Computed values

[HSE] Na4Ag2MnCl8 [No. 47]: computed minimum direct band gap = 3.62 eV
[r2SCAN+rVV10] Ca3TeSe2 [No. 164]: B_0 = 49 GPa
[HSE] mazorite (barium phosphate): computed bandgap energy = 7.00 eV
[r²SCAN] Co2ZrIn [Fm-3m]: maximum local magnetic moment = 1.46 Bohr magnetons, μ_0M = 0.00 T, magnitude of the spin polarisation P at the Fermi energy = 0.00 %, lowest energy among non-FM spin configurations, referenced to FM = -115 meV per magnetic atom
[r2SCAN+rVV10] Hg2HfSe2 [No. 164]: crystallographic density D_x = 9.10 g/cm3, decomposition energy (negative if stable) = 48 meV atom⁻¹, energy of cohesion = 3.59 eV per atom
[r2SCAN+rVV10] HgIn2SnS6 [I41/amd], (112) surface: γ_surf = 0.48 J/m^2
[r²SCAN] Nb2WO8 [No. 31]: modulus of rigidity (G) = 59 GPa, Young's modulus E = 157 GPa
[r²SCAN] BaPt5 [No. 191]: crystallographic density D_x = 15.90 g/cm3, decomposition energy (negative if stable) = -90 meV atom⁻¹, energy of cohesion = 5.64 eV per atom, density of states at the Fermi level = 0.50 per eV per atom; vs expt.: density 16.21 g/cm³ (CaCu5 type, X-ray density, X-ray powder diffraction)
[HSE] thorium molybdate (ThMo2O8) [No. 19]: computed minimum direct band gap = 5.17 eV, computed energy gap including spin-orbit interaction = 5.11 eV
[r²SCAN] Cu3Au4Al7O14 [No. 166]: modulus of rigidity (G) = 81 GPa, Young's modulus E = 214 GPa
[r²SCAN] Pt2CoAl (221) [No. 123]: γ_surf = 2.01 J/m^2
[r²SCAN] GaSn3I5Cl4 [No. 147]: B_0 = 7 GPa